Simulation summary

compound, symmetry, system, theory, volume [Å³ per atom]
Cs3Rb, Fm-3m, -1% biaxial strain parallel to (111), PBEsol, 100.0
HfZrTi2Se8, C222, -0.75% biaxial strain parallel to (010), PET-OMat-S+D3(BJ) (machine-learned potential), 23.1